DFT results

formula	space group	functional	result
Cl₅CuFr₂	P4/mmm	hybrid DFT (HSE06)	volume 35.6 Å³ per atom
KNaCdSnS4	I-4	PET-MAD-S 1.6 (machine-learned potential)	VRH shear modulus G 11.64 GPa; Hill-averaged Young's modulus 30.67 GPa; c11 67.68 GPa; c12 28.48 GPa; c13 21.40 GPa; c33 22.46 GPa